Calculated properties

Lu2CS (R-3m, No. 166)
functional: r2SCAN
density: 9.44 g/cm³
energy above competing phases: -268 meV/atom
cohesive energy: 6.36 eV/atom
states at Fermi level: 0.024 per eV per atom

K2HfCl6 (potassium hexachlorohafnate) (P4/mnc, No. 128)
functional: PBE
density: 2.84 g/cm³
energy above competing phases: -77 meV/atom
cohesive energy: 3.86 eV/atom